r2SCAN meta-GGA predicts that the (111) surface of RhCuAl2 (Fm-3m) has a work function φ of 4.35 eV.